Calculated properties

compound & symmetry & functional & result \\
\hline
FeNa₅F₈ & Cmmm & r2SCAN+U & site moments (Fe) 4.08 μB \\
RuZnMg₂O₆ & R3 & r2SCAN meta-GGA & site moments (Ru) 1.08 μB \\